Calculated properties

DFT-PBEsol run on bismuth vanadate [P4/nbm, No. 125], +1% biaxial strain in the (001) plane finished: lattice constant a = 5.642 Å, lattice constant c = 4.749 Å, density = 7.117 g/cm³, mean distance to the nearest neighbour = 1.852 Å, shortest distance from O to its first shell of neighbours = 1.731 Å, longest distance from O to its first shell of neighbours = 1.731 Å; vs measured: unstrained BiVO4 (pucherite, Pbcn): density 6.57 g/cm³
DFT-PBE run on Al2PAs [P-4m2, No. 115] finished: lattice constant a = 3.974 Å, lattice constant c = 11.22 Å, density = 2.996 g/cm³, mean distance to the nearest neighbour = 2.425 Å, shortest distance from As to its first shell of neighbours = 2.463 Å, longest distance from As to its first shell of neighbours = 2.464 Å
DFT-PBEsol run on Ba2TiSnO6 [P4/mmm, No. 123] finished: lattice constant a = 5.716 Å, lattice constant c = 4.062 Å, density = 6.722 g/cm³, mean distance to the nearest neighbour = 2.163 Å, shortest distance from Ti to its first shell of neighbours = 1.965 Å, longest distance from Ti to its first shell of neighbours = 2.031 Å
DFT-PBEsol run on CaCdGeP2 [P6_3mc, No. 186], -1% uniaxial strain along [11-20] finished: lattice constant a = 3.959 Å, lattice constant c = 16.74 Å, density = 4.225 g/cm³, mean distance to the nearest neighbour = 2.564 Å, shortest distance from Cd to its first shell of neighbours = 2.509 Å, longest distance from Cd to its first shell of neighbours = 2.644 Å
DFT-PBEsol run on AuSbSSe [Amm2], at 1 GPa finished: lattice constant a = 3.819 Å, lattice constant b = 3.771 Å, lattice constant c = 11.71 Å, density = 8.465 g/cm³, mean distance to the nearest neighbour = 2.635 Å
DFT-PBEsol run on LuFe6Ge3Si3 [P-6m2, No. 187], +2.4% uniaxial strain along [0001] finished: lattice constant a = 4.914 Å, lattice constant c = 7.992 Å, density = 8.069 g/cm³, mean distance to the nearest neighbour = 2.465 Å, shortest distance from Lu to its first shell of neighbours = 2.755 Å, longest distance from Lu to its first shell of neighbours = 3.147 Å
DFT-PBE run on Li2Al2SiGe3O12 [P1, No. 1], +0.8% uniaxial strain along [100] finished: lattice constant a = 5.480 Å, lattice constant b = 6.510 Å, lattice constant c = 6.566 Å, density = 3.881 g/cm³, mean distance to the nearest neighbour = 1.765 Å, shortest distance from Ge to its first shell of neighbours = 1.714 Å
PBE+D3(BJ) run on In3GaSe3S [P3m1, No. 156], -0.75% biaxial strain in the (0001) plane finished: lattice constant a = 3.896 Å, lattice constant c = 16.52 Å, density = 5.222 g/cm³, mean distance to the nearest neighbour = 2.579 Å, shortest distance from S to its first shell of neighbours = 2.538 Å, longest distance from S to its first shell of neighbours = 2.538 Å